| Crystal | Symmetry | Case | Theory | Remark | Misfit volume per Ir solute atom with respect to the pure host [Å³] |
|---|---|---|---|---|---|
| molybdenum | Im-3m | periodically ordered alloy containing 1 Ir_Mo per 16 Mo lattice sites, neutral Mo15Ir cell of symmetry Pm-3m | r²SCAN | good to about 1 Å³ | -1.4 |